Simulation summary

fourfold-coordinated vacancy adjacent to one Sn dopant in polar HfO2 at Δμ(O) = −3 eV by HSE06 -> thermal ionisation energy of the first trapped electron 2.87 eV, optical trap energy of the first electron 4.48 eV, U_eff -0.510 eV
threefold-coordinated F adjacent to Ge and La in ZrO2 at Δμ(O) = −3.7 eV by VASP (PBEsol, Makov-Payne) -> thermal ionisation energy of the first trapped electron 0.606 eV, optical trap energy of the first electron 2.03 eV, binding energy 0.845 eV